crystal & symmetry & functional & remark & N(E) within ~0.2 eV of EF [states/eV per atom] & ⟨vF⟩ [10⁵ m/s] \\
\hline
MnFe₃ & Pm3̄m & DFT-PBE & doubtful & 1.646 & 2.854 \\